DFT results

Calculations on an O atom (bonded to 1 In and 2 Ga at 1.79 to 2.26 Å) in low-density a-InGaZnO4 model with ρ = 5.24 g·cm⁻³ (undefected host, quenched structure no. 3) with r2SCAN with semicore states (remark: such values missed their lab check; a learned potential made the glass) yield a ¹⁷O quadrupolar coupling constant C_Q of -5.42 MHz.